Computed values

copper magnesium sulfide CuMgS2 in No. 12, (100)-oriented surface, 13.3 Å thick layer by RPBE (remark: doubtful: it includes the strain energy of another functional's geometry) -> surface energy 0.3 J m⁻²
hexagonal WO3 in No. 191, (11-20)-oriented surface, 4.9 Å thick layer by DFT-PBE (remark: doubtful: it includes the strain energy of another functional's geometry) -> surface energy 1.9 J m⁻²